| Formula | System | Functional | Remark | Initial-state part of the Ge 3d5/2 shift (relative to Ge bonded to 4 O in gaseous Ge(OMe)4) [eV] |
|---|---|---|---|---|
| α-cristobalite SiO2(101) with 4.9 single silanols per nm² | Ge atom (in C8H24GeO2SbSi2; bonded to 2 O and Sb, and to O of the surface) of the adsorbed product of the step O-Ge(OMe)3* + Sb(SiMe3)3 → O-Ge(OMe)2(Sb(SiMe3)2)* + SiMe3(OMe) (earlier: Ge(OMe)4 binds at O-H and loses OMe as MeOH), coverage 0.61 per nm² | r2SCAN ΔSCF on r2SCAN+rVV10 geometries | not checked against measurements; a 3p hole stands in for the 3d one; the product may have lower forms | 0.91 |